DFT results

[r2SCAN+rVV10, harmonic] Li2ZnS2 (P3m1): lowest zone-center optical phonon frequency from r2SCAN (imaginary modes shown as negative) = 113 1/cm, r2SCAN frequency of the highest-lying Γ phonon before the LO-TO correction = 461 1/cm, softest cell-doubling zone-boundary phonon in r2SCAN (imaginary frequencies given as negative) = 24 1/cm, most negative vibrational frequency with the r2SCAN meta-GGA (0 if all frequencies are real) = 0 1/cm, maximum phonon wavenumber at the r2SCAN level = 497 1/cm, first moment of the normalized r2SCAN phonon density of states = 251 1/cm
[r2SCAN+rVV10] ordered In₀.₇₅Al₀.₂₅P (P4̄3m): theoretical Kane energy at the minimum direct band gap = 13.02 eV
[phonons alone in PBEsol, at 300 K] TaNbC2 (R-3m): electron mean free path λ (300 K) = 4.6 nm
[G0W0@r2SCAN] ordered Ba₀.₂₅Sr₀.₇₅O (Pm3̄m): fast impact-ionisation onset E_onset (electrons, G0W0) = 10.0 eV, theoretical G₀W₀ QP energy gap taken as input to the ionization rates = 4.65 eV, fast impact ionisation onset E_onset for holes (G₀W₀) = 10.0 eV, G_0W_0 lifetime τ_e at E − E_CBM = 15 eV = 1.05 fs